First-principles data

Compound & Space group & Method & Theoretical E$_{gap}$ [eV] \\
\hline
CaPd$_2$Ag$_4$ & No. 139 & r2SCAN & 0.00 \\